Computed values

* Cu6Au5Si in Immm, #71: DFT-r2SCAN width of the hyperbolic range of photon energy 0.00 eV, chroma C* 9, lightness L* 84, redness a* 4, yellowness b* 8, least plasma energy over polarisations 5.28 eV
* Nb2Se in C2/m, #12: DFT-r2SCAN width of the hyperbolic range of photon energy 0.00 eV, chroma C* 3, lightness L* 77.4, redness a* 0.00, yellowness b* 3, least plasma energy over polarisations 2.14 eV
* Ba12Ga3O4 in Im-3, #204: r2SCAN+rVV10 width of the hyperbolic range of photon energy 0.00 eV, chroma C* 2, lightness L* 69, redness a* 1, yellowness b* -2, least plasma energy over polarisations 1.70 eV
* Zr3AlC4 in Pm-3m, #221: DFT-r2SCAN width of the hyperbolic range of photon energy 0.00 eV, chroma C* 6, lightness L* 71, redness a* 0.00, yellowness b* 6, least plasma energy over polarisations 4.54 eV
* ScGe2 in Cmmm, #65: DFT-r2SCAN width of the hyperbolic range of photon energy 0.00 eV, chroma C* 2, lightness L* 80, redness a* 0.00, yellowness b* 2, least plasma energy over polarisations 3.73 eV
* theta-Ni2Si: DFT-r2SCAN width of the hyperbolic range of photon energy 0.09 eV, chroma C* 9, lightness L* 75, redness a* 2, yellowness b* 9, least plasma energy over polarisations 4.76 eV
* Er3Co2Ge4 in C2/m: DFT-r2SCAN width of the hyperbolic range of photon energy 0.00 eV, chroma C* 2, lightness L* 73, redness a* 1, yellowness b* 1, least plasma energy over polarisations 1.73 eV
* Ca3Ga11 in Immm, #71: r2SCAN+rVV10 width of the hyperbolic range of photon energy 0.00 eV, chroma C* 2, lightness L* 84, redness a* 0.00, yellowness b* -2, least plasma energy over polarisations 4.36 eV
* Ta3In in P4/mmm, #123: DFT-r2SCAN width of the hyperbolic range of photon energy 0.00 eV, chroma C* 4, lightness L* 76, redness a* 4, yellowness b* -1, least plasma energy over polarisations 3.09 eV
* Ca4Ni3C5 in C2/m, #12: DFT-r2SCAN width of the hyperbolic range of photon energy 0.00 eV, chroma C* 4, lightness L* 65.7, redness a* -1, yellowness b* 4, least plasma energy over polarisations 0.98 eV
* Hf6C5 in C2/m, #12: r2SCAN+rVV10 width of the hyperbolic range of photon energy 0.00 eV, chroma C* 1, lightness L* 72, redness a* -1, yellowness b* 0.0, least plasma energy over polarisations 3.44 eV
* Fe2TiAl in Fm-3m: DFT-r2SCAN width of the hyperbolic range of photon energy 0.00 eV, chroma C* 3, lightness L* 79, redness a* -2, yellowness b* -1, least plasma energy over polarisations 2.98 eV